[HSE06 hybrid DFT] Ba24Sn7SiO40 in I-4m2, No. 119: volume per atom = 18 A^3/atom
[r2SCAN meta-GGA] Gd2MgPtO6 (gadolinium magnesium platinum oxide) in P2_1/c, No. 14: volume per atom = 12 A^3/atom